Q: What does r2SCAN on HSE06 geometries give for the aluminum vacancy complexed with oxygen-site chlorine (V(Al)–Cl(O)) in alpha-Al2O3 (R-3c) (charge +1, spin 1/2, about C1 symmetry, nucleus: Al with 6 O at 1.82 to 2.01 Å, 1.88 Å from the atom with the most spin) (remark: the ground state is unsure; the isotropic part lacks core polarization)?
A: The ²⁷Al Fermi contact coupling A_iso is -14.4 MHz and the ²⁷Al anisotropic hyperfine constant b (A∥ = a + 2b) is 1.32 MHz.